formula	case	theory	remark	minimum O–Ti bond length [Å]	maximum bond distance r_max(O–Ti) [Å]	distance from surface O to the bonded Al atom of the adsorbate [Å]
(111) surface of TiN with a full oxygen overlayer where the next nitrogen layer would lie and hydrogen on every third oxygen atom	surface O atom (bonded to 3 Ti, and to Al of the adsorbate; level with the adsorbate-free surface's top heavy atom; one of 2 alike) beside the adsorbed product of the step O-H* + AlMe3 → O-AlMe2* + CH4, coverage 1.08 per nm²	r2SCAN+rVV10	an idealized termination; the product may have lower forms	2.06	2.14	1.91